First-principles data

- (10-10)-oriented Sc6MnAs2 surface (P-62m, No. 189), 18.7 Å film: GGA-PBEsol surface energy 1.2 J/m2